Computed values

Within r²SCAN, an O atom (bonded to 1 In, 1 Ga and 1 Zn; 3.33 Å from the defect) at an O vacancy with one H 3.6 Å away (charge -1; as H on metal; the missing O was bonded to 2 In and 1 Zn; the metals nearest to the vacant site are Zn at 1.4 Å, Ga at 1.5 Å, In at 2.4 Å, Zn at 2.9 Å and Zn at 3.5 Å) in amorphous InGaZnO4 quenched at 3 K/ps (remark: such values missed their lab check; a learned potential made the glass; metals trap two of the electrons, and in HSE06 such forms are almost never as stable as charge +1) is found to have a quadrupole coupling C_Q of ¹⁷O of 5.19 MHz and a field-gradient asymmetry η of 0.51.
An O atom (bonded to 2 In and 1 Ga; 3.26 Å from the defect) at interstitial H (charge +1; as a hydroxyl; nearest metals Ga at 2.4 Å, Ga at 2.6 Å, Ga at 2.7 Å, In at 2.8 Å and In at 2.9 Å) in amorphous In-Ga mixed oxide with a molar In-to-Ga ratio of 1:5 was studied in LAK on r2SCAN geometries (remark: such values missed their lab check; a learned potential made the glass), where its quadrupole coupling C_Q of ¹⁷O equals 5.63 MHz.
Within LAK on r2SCAN geometries, an O atom (bonded to 1 In and 2 Ga at 1.83 to 2.13 Å) in amorphous indium gallium zinc oxide with an atomic ratio of In:Ga:Zn = 1:4:1 (quenched, defect-free, sample ID 5) (remark: such values missed their lab check; a learned potential made the glass) is found to have a quadrupole coupling C_Q of ¹⁷O of 6.04 MHz.
An O atom (bonded to 1 In and 3 Zn; 3.87 Å from the defect) at an O vacancy holding two H (charge 0; as two H on metals; the missing O was bonded to 1 In and 3 Zn; nearest metals In at 2.0 Å, Zn at 2.1 Å, Zn at 2.1 Å, Zn at 2.3 Å and In at 3.3 Å) in amorphous In-Zn mixed oxide with a molar In-to-Zn ratio of 1:3 was studied in r²SCAN (remark: such values missed their lab check; a learned potential made the glass), where its quadrupole coupling C_Q of ¹⁷O equals -1.91 MHz and its field-gradient asymmetry η equals 0.89.